1. cubic Y₂O₃, Al dopant on an Y site, charge +2, spin 1, on the Y site with 6 O at a mean 2.28 Å, about C2 symmetry, nucleus: Y with 6 O at 2.21 to 2.37 Å, 2.32 Å from the atom with the most spin, mean of 2 alike: HSE06 (remark: the isotropic part lacks core polarization) yttrium-89 principal hyperfine coupling closest to zero 2.81 MHz, intermediate-magnitude principal value of the ⁸⁹Y hyperfine tensor 2.95 MHz, largest-magnitude principal component of A(⁸⁹Y) 3.05 MHz
2. wurtzite AlN, Ti dopant on an Al site neighboring an Y dopant on an Al site, charge -1, spin 1, about Cs symmetry, nucleus: Y with 5 N at 2.12 to 2.80 Å, part of the defect, 3.11 Å from the atom with the most spin: HSE06 (remark: hardly checked against measurements for such a metal; the isotropic part lacks core polarization) yttrium-89 principal hyperfine coupling closest to zero 0.48 MHz, intermediate-magnitude principal value of the ⁸⁹Y hyperfine tensor 1.51 MHz, largest-magnitude principal component of A(⁸⁹Y) 2.06 MHz